When wurtsalt N₂ZnZr (space group No. 156) is calculated with r²SCAN (remark: signs depend on the cell's orientation), the piezoelectric stress constant (e15) is 1.01 C/m2, the piezoelectric stress constant (e22) is -1.97 C/m2, the piezoelectric stress constant (e31) is 0.06 C/m2 and the piezoelectric stress constant (e33) is -0.49 C/m2. When LaP3O9·3H2O (space group P-6) is calculated with r²SCAN (remark: signs depend on the cell's orientation), the piezoelectric stress constant (e11) is -0.15 C/m2 and the piezoelectric stress constant (e22) is 0.11 C/m2. We ran r²SCAN+rVV10 and r²SCAN on 4H-tin diselenide (remark: signs depend on the cell's orientation) and found that its piezoelectric stress constant (e15) is 0.09 C/m2, its piezoelectric stress constant (e31) is -0.01 C/m2 and its piezoelectric stress constant (e33) is 0.04 C/m2. We ran r²SCAN on O₆SnTeZn (space group No. 150) (remark: signs depend on the cell's orientation) and found that its piezoelectric stress constant (e11) is 0.14 C/m2 and its piezoelectric stress constant (e14) is -0.15 C/m2. We ran r²SCAN on CaO₄Zn₃ (space group No. 8) (remark: signs depend on the cell's orientation) and found that its piezoelectric stress constant (e11) is -0.52 C/m2, its piezoelectric stress constant (e12) is 0.42 C/m2, its piezoelectric stress constant (e13) is 0.03 C/m2, its piezoelectric stress constant (e15) is -0.86 C/m2, its piezoelectric stress constant (e24) is 0.45 C/m2 and its piezoelectric stress constant (e26) is 0.36 C/m2. When BaSrCu2S2F2 (space group P4mm) is calculated with r²SCAN (remark: signs depend on the cell's orientation), the piezoelectric stress constant (e15) is -0.16 C/m2, the piezoelectric stress constant (e31) is -0.20 C/m2 and the piezoelectric stress constant (e33) is -0.04 C/m2. We ran r²SCAN on AgScSe₂ (space group No. 19) (remark: signs depend on the cell's orientation) and found that its piezoelectric stress constant (e14) is -0.10 C/m2, its piezoelectric stress constant (e25) is -0.09 C/m2 and its piezoelectric stress constant (e36) is -0.19 C/m2. We ran r²SCAN+rVV10 and r²SCAN on BaCaMgP2 (space group Cmc21) (remark: signs depend on the cell's orientation) and found that its piezoelectric stress constant (e15) is 0.07 C/m2, its piezoelectric stress constant (e24) is 0.24 C/m2, its piezoelectric stress constant (e31) is -0.11 C/m2, its piezoelectric stress constant (e32) is 0.55 C/m2 and its piezoelectric stress constant (e33) is -0.69 C/m2. When AsFS₅ (space group No. 1) is calculated with r²SCAN+rVV10 and r²SCAN (remark: signs depend on the cell's orientation), the piezoelectric stress constant (e31) is 0.01 C/m2, the piezoelectric stress constant (e32) is 0.03 C/m2, the piezoelectric stress constant (e33) is -0.11 C/m2, the piezoelectric stress constant (e34) is -0.01 C/m2, the piezoelectric stress constant (e35) is -0.01 C/m2 and the piezoelectric stress constant (e36) is -0.02 C/m2. When Cd₂MgSe₄Zn (space group No. 82) is calculated with r²SCAN+rVV10 and r²SCAN (remark: signs depend on the cell's orientation), the piezoelectric stress constant (e14) is -0.20 C/m2, the piezoelectric stress constant (e15) is 0.01 C/m2, the piezoelectric stress constant (e31) is 0.01 C/m2 and the piezoelectric stress constant (e36) is -0.19 C/m2. When Cu(C₄H₄N₂)(SCN) (space group No. 4) is calculated with r²SCAN+rVV10 and r²SCAN (remark: signs depend on the cell's orientation), the piezoelectric stress constant (e34) is 0.11 C/m2 and the piezoelectric stress constant (e36) is -0.07 C/m2. We ran r²SCAN on Na₂O₇Si₂Zn₂ (space group No. 40) (remark: signs depend on the cell's orientation) and found that its piezoelectric stress constant (e15) is -0.01 C/m2, its piezoelectric stress constant (e24) is 0.49 C/m2, its piezoelectric stress constant (e31) is 0.11 C/m2, its piezoelectric stress constant (e32) is 0.14 C/m2 and its piezoelectric stress constant (e33) is -0.55 C/m2. When AsNiSc (space group No. 216) is calculated with r²SCAN (remark: signs depend on the cell's orientation), the piezoelectric stress constant (e14) is 0.39 C/m2. When CrCu₂Se₄ (space group No. 111) is calculated with r²SCAN+rVV10 and r²SCAN (remark: signs depend on the cell's orientation), the piezoelectric stress constant (e14) is 0.09 C/m2 and the piezoelectric stress constant (e36) is 0.23 C/m2. When CdMgO₂ (space group No. 160) is calculated with r²SCAN (remark: signs depend on the cell's orientation), the piezoelectric stress constant (e15) is 0.51 C/m2, the piezoelectric stress constant (e22) is 0.64 C/m2, the piezoelectric stress constant (e31) is 0.41 C/m2 and the piezoelectric stress constant (e33) is -0.74 C/m2. We ran r²SCAN on Hf3O3N2 (space group Cm) (remark: signs depend on the cell's orientation) and found that its piezoelectric stress constant (e11) is 0.03 C/m2, its piezoelectric stress constant (e12) is 0.13 C/m2, its piezoelectric stress constant (e13) is 0.19 C/m2, its piezoelectric stress constant (e15) is 0.04 C/m2, its piezoelectric stress constant (e24) is 0.13 C/m2 and its piezoelectric stress constant (e26) is 0.07 C/m2.